Computed values

Within LAK + Landauer transport, the fcc Rh(111)/Cl/fcc Rh(111) junction with 3.6 Cl atoms per nm² (stack order bottom → top, close-packed atomic rows parallel, both electrodes aligned) (remark: the same calculation in r2SCAN missed its lab check on sharp joins of pure metals; an idealized interface) is found to have a RA of 0.245 fΩ m², an average electron reflection coefficient of 35.2 % and an area-normalized Landauer conductance of 1.437 ×10¹⁵ S/m².
Substitutional cobalt on the aluminum site (CoAl) in scandium trialuminide [Pm3̄m] was studied in r2SCAN + defect scattering theory (remark: not checked against measurements; may not be converged with the cell's size; it's magnetic in only some functionals), where its residual resistivity increase per at.% of defects, dilute limit equals 15.9 μΩ cm per at.%.
fluorite-type Ga₂Pt (cell and coordinates from the r²SCAN meta-GGA) was studied in HSE06 + Boltzmann transport with a constant mean free path (remark: not checked against measurements), where its transverse Lorentz-force magnetoresistance Δρ/ρ (mean over three axes, B × MFP = 100 T nm) equals 0.42 %, its transverse Lorentz-force magnetoresistance Δρ/ρ (mean over three axes, B × MFP = 1000 T nm) equals 15 %, its longitudinal orbital MR ratio [ρ(B) − ρ(0)]/ρ(0) at Bℓ = 100 T nm, three-axis mean equals 0.32 % and its longitudinal orbital MR ratio [ρ(B) − ρ(0)]/ρ(0) at Bℓ = 1000 T nm, three-axis mean equals 9.6 %.
Within r2SCAN, Ge dangling bond with two Ge and one O back bonds near the Ge(001)/HfO₂ interface (0.4 Å into the Ge from interface 2, the lower (001) face of Ge against HfO2, total charge +1, reaction: Ge-H + H in a bond of the channel → bare Ge + H2) (remark: one path at one site in one model; an end point may not be fully relaxed; may include a change elsewhere in the stack; more than one step, with one saddle converged; not checked against measurements) is found to have a forward barrier height of 0.63 eV.
An O atom (of a hydroxyl; neighbours In at 2.16 Å (which has 5 O), In at 2.22 Å (6 O); H at 0.980 Å; 0.98 Å from the defect) at interstitial H (charge +1; as a hydroxyl; nearest metals Zn at 2.5 Å, In at 2.6 Å, In at 2.7 Å, In at 2.9 Å and In at 3.2 Å) in amorphous 2:1:1 indium-gallium-zinc oxide was studied in HSE06 ΔSCF on r2SCAN geometries (remark: a learned potential made the glass; without the cell's charged background, about 0.2 eV higher per unit of positive charge), where its O 1s XPS binding energy shift vs. the mean over O atoms in the defect-free film equals 1.72 eV.
Within rev-vdW-DF2, NH₃(ads) on Ir(111) (remark: this method missed its lab check) is found to have a surface binding energy of the adsorbate, Eb (negative if bound) of -1.30 eV.
Within PBE0-D3(BJ)//ωB97X-D3(BJ), the reaction Hf(SiH₃)Cl₃(g) + e⁻ → HfCl₃⁺(g) + SiH₃⁻(g) + e⁻ (remark: not checked against measurements) is found to have an Eth (thermochemical, 0 K) of 9.05 eV.
CH₃CHCH(ads) on W(110) was studied in rev-vdW-DF2 (remark: some starts fell apart, so it may be short-lived), where its minimum adsorbate–surface C–W distance equals 2.21 Å, its minimum adsorbate–surface H–W distance equals 1.99 Å, its longest C-H bond length in the adsorbate equals 1.17 Å and its max. C-C bond length (adsorbate) equals 1.53 Å.
The reaction O-H* + Zr(NEtMe)4 → O-Zr(NEtMe)3* + HNEtMe (first ligand exchange) on α-cristobalite SiO₂(101) terminated by 4.9 non-geminal single silanol groups per nm² (surface cell area 1.63 nm²) was studied in r2SCAN+rVV10 (remark: this method missed its lab check on barriers; no saddle was found), where its activation barrier from the start of the path equals 0.00 eV.
Within LDA, an anatase TiO₂ supercell of 8 formula units with 2 Ti replaced by Nd and 1 O vacancy (most favorable arrangement found, P1 symmetry, no external stress, a ≤ b in the ideal anatase frame) (remark: not checked against measurements; the anatase cell is probably only metastable; the anatase cell is partly reconstructed) is found to have an a-axis length of 3.679 Å, a cell parameter along the b axis of 3.880 Å, a c lattice parameter of 10.683 Å, a formula-unit volume of 37.54 Å3 and a maximum deviation of the cell angles from 90° of 8.8 deg.
Within LAK, a stack of monoclinic ZrO2(010) between TiN(001) electrodes (remark: one small model of the interface) is found to have a Bader electron transfer from oxide to electrode per interface area of -0.93 per nm².
CH₃C(O)CHCHCHC(ads) on Ru(0001) was studied in rev-vdW-DF2, where its adsorbate net charge from Bader charge analysis equals -1.03 e, its ΔΦ_ads at an area of 1.02 nm² per adsorbate equals -0.88 eV and its upper end of the adsorbate's harmonic vibrational spectrum equals 3041 cm^-1.
An O vacancy (charge +1; the missing O was bonded to 1 Ga and 2 Zn; nearest metals Ga at 1.6 Å, Zn at 1.8 Å, Zn at 2.3 Å, Ga at 3.1 Å and Ga at 3.5 Å) in amorphous GaZnO_x (Ga/Zn = 1/1) was studied in HSE06 on r2SCAN geometries (remark: not checked against measurements; a learned potential made the glass; this form is never the stable one in HSE06), where its standard deviation σ of the entire In, Ga and H hyperfine pattern in ESR equals 84.5 mT, its RMS field spread σB of the whole In, Ga and H EPR hyperfine pattern about its center of gravity (largest single-nucleus contribution excluded) equals 0.8 mT and its normalized participation ratio of the spin density (~160-atom cell) equals 0.034.
Within rev-vdW-DF2//r2SCAN+rVV10, NMe3 adsorbed on amorphous Al2O3 with 7.2 OH per nm² (coverage 0.90 per nm², intact) (remark: not checked against measurements; one small patch, and a learned potential made the glass; the surface is metastable, as it has a lower form) is found to have an adsorption energy, negative when adsorption is favourable of -1.30 eV.
Within ωB97M-V//ωB97X-D3(BJ), the gas-phase dissociative electron attachment e⁻ + C6HF5 → C6HF4 (SMILES Fc1[c]cc(F)c(F)c1F) + F⁻ (parent molecule: pentafluorobenzene) (remark: not checked against measurements) is found to have an Eth (thermochemical, 0 K) of 2.04 eV.
Within HISS, substitutional sodium on the hafnium site (NaHf) in m-hafnium(IV) oxide (total magnetic moment 2 μB for q = +1 and 1 μB for q = 0) (remark: the same atoms are lower as another defect; one vibration describes it poorly; from an extrapolated curve; such barriers missed their lab check, and real ones can be far lower) is found to have a ΔEb for e⁻ capture (Marcus), initial charge state +1 of 2.34 eV.
a free-standing (001) film of 4 cation layers cut from polar orthorhombic (Pca21) Hf0.5Zr0.5O2 (polar axis c, Hf and Zr in alternate planes, 1×2 cell, with 1 × (O²⁻ added on the positive face and O²⁻ taken off on the negative face) per 53 Å² cell) was studied in r2SCAN+rVV10 (remark: not checked against measurements; it may have no barrier to the lower form; only metastable), where its cation layer 1 effective coordination number (layers numbered from the +P face) equals 4.9, its cation layer 2 effective coordination number (layers numbered from the +P face) equals 6.6, its cation layer 3 effective coordination number (layers numbered from the +P face) equals 6.5 and its cation layer 4 effective coordination number (layers numbered from the +P face) equals 5.1.
Within LAK on r2SCAN geometries, an In atom (bonded to 5 O; 3.63 Å from the defect) at interstitial H (charge -1; as a hydroxyl; nearest metals Zn at 2.5 Å, Zn at 2.5 Å, Zn at 3.2 Å, Ga at 3.6 Å and In at 3.6 Å) in low-density amorphous InGaZnO₄ (4.75 g/cm³) (remark: such values missed their lab check, which had only other elements; a learned potential made the glass; metals trap two of the electrons, and in HSE06 such forms are almost never as stable as charge +1) is found to have a C_Q(¹¹⁵In) of 360 MHz.
Within LC-ωPBE + transition-state theory with a kT/h prefactor, silicon dangling bond with two Si neighbors and one O neighbor, near the interface of a HfO₂/SiO₂ bilayer on Si(001) (0.5 Å into the Si from interface 4, the lower (001) face of Si against SiO2, total charge 0, reaction: Si• + H2 → Si-H + H) (remark: one path at one site in one model; the released atom ends up bonded, not free; the same calculation in HSE06 missed its lab check) is found to have a log₁₀ of the forward reaction rate (s⁻¹) including zero-point energy at 125 °C of 2.2 and a log₁₀ of the forward reaction rate (s⁻¹) including zero-point energy at 400 °C of 6.8.
a zero-bias (short-circuit) wurtzite AlN(0001) capacitor with two IrO₂-terminated SrIrO₃(001) contacts (8 cation planes thick, cubic perovskite SrIrO3 strained to fit the film, single domain) was studied in spin-polarized r2SCAN+rVV10 on geometries relaxed without spin (remark: the same calculation in r2SCAN+rVV10 missed its lab check; an electrode reconstructed; an interface reacted; includes any change in the interface's bonding), where its Φn(P away from electrode) − Φn(P toward electrode) equals 0.42 eV.
Within harmonic transition-state theory on optB88-vdW//rev-vdW-DF2, the decomposition of chemisorbed or physisorbed CH₃C(CH₂)CH₃ to surface-bound CH₃C(CH₂)CH₂ and H on Al/Rh-terminated RhAl(110) (remark: the same calculation in rev-vdW-DF2 missed its lab check on barriers) is found to have a log10(kf/s⁻¹) at 200 °C of 5.7, a log10(kf/s⁻¹) at 300 °C of 7.0, a log10(kf/s⁻¹) at 400 °C of 8.0, a log10 of the reverse rate constant in s⁻¹ at 300 °C, per site at unit coverages of 5.7 and a reactive sticking coefficient at 300 °C (log10) of -2.9.
Within PBE0-D3(BJ)/SMD//B3LYP-D4, the aqueous oxidation of the Si-Si bond of SiH2-SiH2 in the ring SiH2(SiH2)3 (a cluster model of amorphous silicon) by HO2⁻ (with 3 extra water molecules treated explicitly, 1 mol L⁻¹ etchant, oxidation via a multistep mechanism) (remark: this method missed its lab check) is found to have a ΔG(separated reactants → reactant complex) at 25 °C of 22.7 kJ/mol, a G_rel of the 1st TS (forming Si–O bond, 25 °C, zero at separated reactants) of 27.7 kJ/mol, a ΔG for forming the first intermediate from the separated reactants at 25 °C, prior to bond cleavage of 4.0 kJ/mol, a ΔG(TS2, Si–Si cleavage) vs. separated reactants at 25 °C of 19.2 kJ/mol, a G_rel of Int2 (bond cleaved without replacement, T = 25 °C, isolated reactants as zero) of -4.9 kJ/mol and a Gibbs energy of the third transition state relative to the separated reactants (Si-O forms and O-O breaks, 25 °C) of 28.7 kJ/mol.
the CFI₂⁻ + H dissociation channel of electron attachment to an isolated CHFI₂ molecule was studied in B2GP-PLYP-D3(BJ)//ωB97X-D3(BJ) (remark: not checked against measurements), where its Eth (thermochemical, 0 K) equals 1.51 eV.
Within r2SCAN+rVV10, polar o-HfO₂ co-doped on the cation sublattice with Sc (3.12%) and Nb (3.12%) (unstressed, one Hf₃₀ScNbO₆₄ special quasi-random structure, single-domain, long axis labelled 1, positive 3 along the polarization relative to the fluorite parent phase) is found to have a piezoelectric tensor component e33 at fixed internal coordinates of 0.63 C/m², an internal-strain contribution to the piezoelectric constant e33 of -2.01 C/m² and a clamped-ion elastic modulus C33 of 453 GPa.